At the HSE06 level, a near-interface oxygen interstitial in Al2O3/4H-SiC(0001) (5.0 Å into 4H-SiC from interface 2, C face (000-1) of 4H-SiC against Al2O3, bonded to 1 C + 2 Si at charge +2 and to 3 Si at charge -2) (remark: one site in one model; involves a charge that breaks a bond of the interface's own; this method missed its lab check; includes rebonding) shows an ε_vert(-1 → 0) − E_VBM of 4H-SiC of -0.05 eV, a structural relaxation energy after vertical charging, q = -1 to q = 0 of 2.59 eV and a mass-weighted displacement ΔQ between charge states 0 and -1 of 14.1 amu^½ Å.
At the harmonic transition-state theory on r2SCAN+rVV10//rev-vdW-DF2 level, the reaction H2* → 2 H* on Ru/Si-terminated CsCl-type RuSi(110) precovered with 14.4 Si per nm² (A = 0.97 nm²) (remark: the same calculation in rev-vdW-DF2 missed its lab check on clean surfaces' barriers) shows a 200 °C forward rate constant, log10(k/s⁻¹) of 1.7, a 300 °C forward rate constant, log10(k/s⁻¹) of 3.1, a 400 °C forward rate constant, log10(k/s⁻¹) of 4.1 and a log10 of the reaction probability per gas-surface collision at 300 °C of -8.6.
At the r2SCAN level, InSb (space group F-43m) doped with 9.0×10²⁰ cm⁻³ Si occupying 6.25% of the In sublattice (periodically repeated neutral impurity, at the pure host's r2SCAN+rVV10 lattice constants, SOC not included) (remark: not checked against measurements; the sampled k-points may miss some valleys) shows a Fermi level relative to the conduction band minimum of the undoped host at the same electron concentration with a jellium background of 1.076 eV.
According to CCSD(T)//ωB97X-D3(BJ), the exchange reaction WCl5(g) + GeH4(g) → WHCl4(g) + GeH3Cl(g) (remark: not checked against measurements; strong spin-orbit coupling is left out) has an enthalpy change of the reaction at 298 K of 20.5 kJ mol⁻¹.
According to PBE0-D3(BJ)/SMD//B3LYP-D4 with no outer waters, the aqueous conversion of [Pb(C2H7O7P2)(H2O)4]⁺ (distorted pentagonal pyramidal, singlet, ligand bound by 2 phosphoryl O, protonated at alcohol O and phosphoryl O ×3) to [Pb(C2H7O7P2)(H2O)]⁺ (trigonal pyramidal, singlet, ligand bound by 2 phosphoryl O, protonated at alcohol O and phosphoryl O ×3) (balanced by liquid water; ligand, in any protonation state: 1-hydroxyethane-1,1-diphosphonate) (remark: not checked against measurements) has a standard ΔG at 25 °C of -17.0 kJ mol⁻¹.
According to ωB97M-V/SMD//B3LYP-D4, the third transition state in the aqueous cleavage of the Si-Ge bond of Si(GeH3)(SiH3)(OH)-GeH3 (a cluster model of SiGe) by HF2⁻ (3 further explicit waters, etchant at 1 mol/L, associative path; at this point: H transfer) has an IAO net charge q(Si) of the central atom of 1.13 e and an IAO partial charge of the leaving germanium atom of -0.11 e.
At the DD-r2SCAN level, the Mo_Ge defect in argutite (germanium(IV) oxide) (total magnetic moment 2 μB for q = 0 and 3 μB for q = -1) shows a charge-state transition level (0/−) referenced to the VBM of 4.10 eV and a charge-state transition level (0/−) under the CBM of 0.90 eV.
At the HSE06 level, the (Ti_Hf + Ba_Hf) complex in monoclinic hafnium(IV) oxide [#14] (charge -1, spin 1/2, about C1 symmetry, nucleus: Ba with 8 O at 2.37 to 3.14 Å, part of the defect, 4.39 Å from the atom with the most spin) (remark: this charge is never the stable one; the isotropic part lacks core polarization) shows an isotropic ¹³⁷Ba hyperfine coupling a of 49.1 MHz and an anisotropic ¹³⁷Ba hyperfine parameter b (A∥ = a + 2b) of 14.6 MHz.
According to harmonic transition-state theory on rev-vdW-DF2, the formation of NH2NH* and H* from N2H4* on the Rh(111) slab with EtCp preadsorbed at a surface density of 1.9 nm⁻² (A = 1.57 nm²) (remark: this method missed its lab check on clean surfaces' barriers) has a 200 °C forward rate constant, log10(k/s⁻¹) of 5.4, a 300 °C forward rate constant, log10(k/s⁻¹) of 6.6, a 400 °C forward rate constant, log10(k/s⁻¹) of 7.4 and a log10 of the backward rate constant in site⁻¹ s⁻¹ at 300 °C and unit coverages of 4.2.
At the RPBE//r2SCAN+rVV10 level, the reaction Ga(NMe3)* + 3 F* → Ga vacancy + GaF3(NMe3)(g) at a top Ga atom (originally bonded to 5 F) on GaF3(01-12) at its fivefold site (cell area 2.01 nm²) (remark: not checked against measurements) shows an E_des(etch product) of 1.45 eV.
According to r2SCAN+rVV10//rev-vdW-DF2, SiH3N(CH3)2* dissociation into SiH2N(CH3)2* and H* on Si-terminated Mo3Si(110) with 8.9 preadsorbed Cl atoms per nm² (A = 1.35 nm²) (remark: the same calculation in rev-vdW-DF2 missed its lab check on clean surfaces' barriers; the layer rearranges into a higher form than its reference, and a lower one may exist; it binds differently on the clean surface) has an E_TS(covered) − E_TS(clean), both relative to the gas phase of 3.47 eV.
According to harmonic transition-state theory on optB88-vdW//rev-vdW-DF2, Hf(NH3)Br(a) → HfBr(a) + NH3(a), HfN(100), Hf/N termination (remark: the same calculation in rev-vdW-DF2 missed its lab check on barriers) has a 200 °C forward rate constant, log10(k/s⁻¹) of 4.6, a 300 °C forward rate constant, log10(k/s⁻¹) of 5.9, a 400 °C forward rate constant, log10(k/s⁻¹) of 6.9 and a log10 of the backward rate constant in site⁻¹ s⁻¹ at 300 °C and unit coverages of 6.8.
At the r2SCAN+rVV10 level, the reaction NH3(g) → NH2* + H* (dissociative adsorption) at the two atoms of one dimer (bare As and bare As) on clean GaAs(001)-c(4×4)β surface (at the center dimer of a dimer block, 1.28 nm² supercell) (remark: not checked against measurements) shows an E_ads before reaction (negative = bound) of -0.30 eV.
According to BEEF-vdW on rescaled rev-vdW-DF2 geometries, outward diffusion of H at the Ru(10-11) surface (1.5 H atoms/nm², from its most stable site up to 2.15 Å deep to that on the surface) (remark: the same calculation in rev-vdW-DF2 missed its lab check) has an energy barrier for the entire pathway, neglecting zero-point vibrational energy of 0.48 eV.
At the PBEsol level, diffusion of the pair of substitutional Cl and a vacancy on Si sites along the (101) twin boundary in MnP-type NiSi (remark: not checked against measurements) shows a segregation energy relative to the same defect in bulk NiSi (negative = favourable) of -0.73 eV.
According to r2SCAN, GaP (space group F-43m) doped with 7.7×10²⁰ cm⁻³ Si occupying 3.12% of the Ga sublattice (neutral dopants in a periodic supercell, lattice constants fixed at the undoped r2SCAN values, -43m site symmetry) (remark: not checked against measurements) has an interatomic distance from Si averaged over its first nearest neighbors (1NN) of 2.286 Å, a displacement of the Si atom from its ideal lattice site of 0.00 Å and a mean nearest-neighbour distance at the substitution site in the pristine host of 2.361 Å.